- AlAs, B-for-As substitution, charge q = 0, 2S = 2, n_def = 1×10²⁰ cm⁻³: r²SCAN + T-matrix and Boltzmann transport (remark: this method missed its lab check; leaves out scattering by the defect's spin or reorientation; rough, as its electronic state depends on the k-points; sensitive to a small gap between the defect's levels) κL (300 K, defect mass perturbation only) 58.2 W m⁻¹ K⁻¹, phonon thermal conductivity at room temperature with defect-induced force-constant changes but no mass difference 22.4 W m⁻¹ K⁻¹
- amorphous phase of TiSi2O6, one N2 molecule: PBE0-D3(BJ) on r²SCAN+rVV10 geometries (remark: not checked against measurements; a learned potential made the glass) energy barrier for permeation from the gas phase to the highest saddle point on the most favourable path through the glass, median across 5 simulation cells 1.17 eV, median migration energy Em of 5 model cells (deepest site to the peak of the lowest-barrier path across the glass) 1.42 eV
- bare monoclinic HfO2(001), surface Hf atom (bonded to 6 O; 0.9 Å below the adsorbate-free surface's top heavy atom) beside reacted Si2H6 (split into H5Si2 (on Hf and O) and H (on Hf)), coverage 0.95 per nm²: r²SCAN on r²SCAN+rVV10 geometries (remark: the surface is metastable, as it has a lower form; other products may be lower) Bader atomic charge q(Hf) in the electronic ground state 2.63 e, net Bader charge of the core-ionized hafnium atom, core-hole charge included 2.77 e
- SiO2/Si(001) interface at a compressive biaxial strain of 1.5%, Si vacancy (charge 0; 7.7 Å into the Si from the interface; nearest its centre are Si at 1.9 Å, Si at 2.0 Å and Si at 2.1 Å) in a stack: PBEsol on HSE06 geometries (remark: atoms' shifts narrowly missed their lab check; one small model of the interface) defect-induced initial-state ΔEB(Si 2p) for one atom at a distance of 1.9 Å from the defect center 0.65 eV, defect-induced initial-state ΔEB(Si 2p) for one atom at a distance of 2.0 Å from the defect center 0.48 eV, initial-state contribution to the defect-induced Si 2p binding-energy shift ΔEB, averaged over 2 atoms at a distance of 2.1 Å from the defect center 0.37 eV, initial-state contribution to the defect-induced Si 2p binding-energy shift ΔEB, averaged over 2 atoms at a distance of 3.5 Å from the defect center 0.30 eV, defect-induced initial-state ΔEB(Si 2p) for one atom at a distance of 3.6 Å from the defect center 0.27 eV, defect-induced initial-state ΔEB(Si 2p) for one atom at a distance of 3.7 Å from the defect center 0.27 eV
- bare HfN(100), removal of one surface atom as Hf(g), 0.81 nm² cell: r²SCAN+rVV10 (remark: not checked against measurements; an upper bound) energy of removal at the most favourable site found, using surface ligands where any are needed 8.68 eV
- near-interface V_Si decorated with H at the Si2N2O–Si(001) interface, in the silicon, 3.5 Å away from interface 1: HISS (remark: one site in one model; a broken-symmetry spin state; not checked against measurements) detachment energy of hydrogen as a free atom, with the charge state staying at +1 3.32 eV, detachment energy of hydrogen as a free atom, with the charge state staying at 0 3.38 eV, dissociation energy to release a free H atom with the Fermi level at the VBM of Si (positive if bound) 3.32 eV, binding energy Eb with respect to a free H atom (EF at Si mid-gap, Eb > 0 if bound) 3.38 eV
- Ga-Zn-O in the amorphous phase (Ga:Zn at. ratio 1:5), Zn atom (bonded to 4 O; 3.09 Å from the defect) at interstitial H (charge +1; as a hydroxyl; nearest metals Zn at 2.4 Å, Ga at 2.5 Å, Zn at 2.6 Å, Ga at 2.6 Å and Zn at 2.8 Å): LAK on r²SCAN geometries (remark: such values missed their lab check; a learned potential made the glass) ⁶⁷Zn quadrupole coupling constant (C_Q) -12.0 MHz
- monoclinic (P21/c) Hf0.5Zr0.5O2 with Y on 3.12% of the cation sites and P on 3.12% of the cation sites, stress-free, one quasi-random Hf15Zr15YPO64 cell: PBEsol (remark: not checked against measurements) calculated band gap (counting any defect levels) 3.74 eV
- ferroelectric LiTaO3, Cd-for-Li substitution: r2SCAN shortest Cd–O bond length, q = +1 2.15 Å, off-center displacement of Cd (charge state +1) 0.26 Å
- interstitial O in the subsurface of Co/Si-terminated CoSi2(110), least strongly bound atom of the O adlayer (4.9 nm⁻², 4 per cell), lowest-energy site at a depth of 2.15 to 4.3 Å, other adatoms remaining on the surface: RPBE on rescaled rev-vdW-DF2 geometries (remark: the same calculation in rev-vdW-DF2 missed its lab check on pure metals) relative energy (on-surface oxygen taken as zero) 2.47 eV
- INT2 of the aqueous Si–N bond cleavage in the SiF3–NHSi(NH2)3 silicon nitride model cluster by HF with H3O⁺, 3 further explicit waters, etchant at 1 mol/L, its parts already together, associative path; at this point: adduct: B3LYP-D4/C-PCM length of the Si–N bond to the leaving group 1.925 Å
- Si(100)-(2×1):H with one H per dimer atom, etch step Br2(g) → Br (on a further Si and a further Si) + Br (on a further Si), with the surface's Si-Si parted (the first reaction of Br2 near the Si-Si back bond of (*Si)2SiBr2; once the site has reacted with 1 HBr), periodic slab with a lateral area of 1.18 nm²: transition-state theory on RPBE//r²SCAN+rVV10 (remark: r2SCAN+rVV10 missed its lab check on barriers; a lower path may exist; another bond may react more easily) log10 of the elementary-step rate per free surface site in s⁻¹ from the gas at p = 1 Torr and T = 25 °C -12.7, log10 of the elementary-step rate per free surface site in s⁻¹ from the gas at p = 1 Torr and T = 250 °C -6.5, log10 of the elementary-step rate per free surface site in s⁻¹ from the gas at p = 1 Torr and T = 600 °C -3.0
- In-Ga-Zn oxide (amorphous, 2:1:3 metal atomic ratio), O atom (bonded to 1 In and 2 Zn; 2.98 Å from the defect) at an O vacancy holding one H (charge -1; as H on metal; the missing O was bonded to 1 In and 3 Zn; nearest metals Zn at 2.0 Å, Zn at 2.2 Å, In at 2.2 Å, Zn at 2.4 Å and Zn at 3.2 Å): r2SCAN (remark: such values missed their lab check; a learned potential made the glass; it may ionize in a larger cell; metals trap two of the electrons, and in HSE06 such forms are almost never as stable as charge +1; the sign means little, as η is near 1) nuclear quadrupole coupling constant C_Q of ¹⁷O -3.54 MHz, EFG asymmetry parameter η 0.96
- [Bi(HSO4)(H2O)7]2+ (solvent: water), dodecahedral, singlet, ligand bound by 1 sulfuryl O, protonated at sulfuryl O; ligand, in any protonation state: sulfate: ωB97M-V/SMD//B3LYP-D4 with no outer waters Bi partial atomic charge (IAO) 1.85 e, intrinsic atomic orbital charge on the hydrogen sulfate ligand -0.84 e, IAO charge per coordinated H2O (avg.) 0.14 e, maximum hydrogen IAO charge 0.440 e
- interstitial O atom in the vicinity of the a-HfO2/a-InGaZnO4 interface, 6.9 Å into the amorphous InGaZnO4 from interface 2, bonded to 1 In + 1 O + 1 Zn at charge 0, bonded to 1 Ga + 3 Zn at charge -2, Fermi level at the VBM of amorphous InGaZnO4, against O2 molecules: r2SCAN (remark: one site in one model; includes a wider rearrangement of the stack; the defect moves or rebonds away from this site; not converged with the cell's size; its depth differs with its charge; not checked against measurements) formation energy of the -2 charge state 2.36 eV
- isolated Na adatom on Mo(110): PBEsol (remark: the same calculation in r2SCAN+rVV10 missed its lab check on barriers) hopping barrier along the easiest diffusion direction 0.041 eV
- alpha-quartz GeO2 [P3121], Al on Ge's site next to Al on Ge's site, in its lowest form at each charge: r2SCAN (remark: the pair may not be bound; not checked against measurements) minimum principal component of the elastic dipole tensor, charge state -2, Fermi level at the valence band maximum (positive for expansion) -2.1 eV, median eigenvalue of Pij for q = -2 and EF = Ev (positive = lattice expansion) 1.2 eV, largest elastic dipole eigenvalue at charge -2, Fermi energy at the valence-band maximum (positive if the lattice expands) 1.8 eV
- amorphous Si2N2O surface with 1.7 NH2/nm², 3.4 OH/nm² and 3.4 NH/nm², etch step (*N)(*O)2SiF + H2O(g) → (*N)(*O)SiF(OH) + *OH (H2O breaking the Si-O back bond), bond cleavage at the Si initially bound to F (1.59 Å), O (1.62 Å), O (1.62 Å) and N (1.70 Å), the broken bond being 1.62 Å long, 1.18 nm² cell: r²SCAN+rVV10 (remark: not checked against measurements; its edge-sharing tetrahedra may be unusually reactive; one patch of a glass that a learned potential made; one site of one small amorphous model; the surface is metastable, as it has a lower form) ΔE (separated reactants → product) -0.22 eV
- amorphous Ga-Zn oxide (Ga:Zn = 2:1), Ga atom (bonded to 4 O; 3.69 Å from the defect) at an O vacancy holding two H (charge 0; as two H on metals; the missing O was bonded to 2 Ga and 1 Zn; nearest metals Ga at 1.7 Å, Ga at 1.9 Å, Zn at 2.0 Å, Zn at 3.0 Å and Ga at 3.1 Å): HSE06 on r²SCAN geometries (remark: such values missed their lab check; a learned potential made the glass) quadrupole interaction constant C_Q of the ⁷¹Ga nucleus -24.9 MHz
- pre-reaction complex of the gas-phase ligand exchange Al(C2H5)2(CH3) + Zn(C2H5)2 → Al(C2H5)3 + Zn(C2H5)(CH3), 2S+1 = 1: ωB97X-D3(BJ) length of the Al–C bond that is cleaved in the reaction 2.00 Å, Al-C Mayer bond order (bond broken by the reaction) 1.01, length of the Zn–C bond that is cleaved in the reaction 2.05 Å, Zn-C Mayer bond order (bond broken by the reaction) 0.74, Al–C distance (bond formed in the reaction) 2.29 Å, Al-C MBO (bond formed on reaction) 0.32
- Si2CN4 [Aea2], Ir on C's site: r²SCAN with HSE06 band edges ZPL (e⁻ capture at q = 0) 3.21 eV, lattice relaxation energy for electron capture by the 0 charge state 0.82 eV, 300 K emission peak width (FWHM) for capture of a CBM electron by the 0 charge state 0.68 eV
- ordered Mg0.25Zn0.75Se [P-43m], Co-for-Mg substitution, alloy with an ordered atomic arrangement: r²SCAN with HSE06 band edges (remark: a charge may not be stable; this method missed its lab check) max. stable charge state q 1 e
- the reaction Zr(N(CH3)2)4* + H* → Zr(N(CH3)2)3* + HN(CH3)2* on Al-terminated D023-ZrAl3(110): harmonic transition-state theory on r²SCAN+rVV10//rev-vdW-DF2 (remark: the same calculation in rev-vdW-DF2 missed its lab check on barriers) log10 k_fwd (s⁻¹ per site, unit coverages) at 200 °C 0.1, log10 k_fwd (s⁻¹ per site, unit coverages) at 300 °C 2.4, log10 k_fwd (s⁻¹ per site, unit coverages) at 400 °C 4.1, log10 of the backward rate constant in site⁻¹ s⁻¹ at 300 °C and unit coverages -2.6
- surface reaction Si(CH3)3(OC(CH3)(CHC(CH3)(O)))(ads) → acac(ads) + Si(CH3)3(ads) on Pt(111), acac: acetylacetonate: RPBE//rev-vdW-DF2 (remark: the reactant is unbound in this method, so this means little) activation energy from the adsorbed reactant 1.71 eV